We ran rev-vdW-DF2 on a neutral vacant Pd site (site 2 of 2) in monoclinic PdSeS (P21/c) (24-atom simulation cell) and found that its mean outward shift of the defect site's first shell of neighbours is 0.046 Å and its largest shift of a host atom is 0.180 Å.
When a neutral Zn antisite on the Cd site in rhombohedral ZnCdTi2O6 (R3) (40-atom simulation cell) is calculated with DFT-r2SCAN, the mean outward shift of the defect site's first shell of neighbours is -0.109 Å and the largest shift of a host atom is 0.154 Å.
We ran DFT-PBE on a neutral vacant O site (site 1 of 5) in orthorhombic Pb2TiSnO6 (Pmm2) (30-atom simulation cell) and found that its mean outward shift of the defect site's first shell of neighbours is 0.210 Å and its largest shift of a host atom is 0.312 Å.
When a neutral Ga-on-Al antisite in Sc2Ga2AlN5 (R-3m) (40-atom cell) is calculated with DFT-PBEsol, the mean outward shift of the defect site's first shell of neighbours is 0.037 Å and the largest shift of a host atom is 0.037 Å.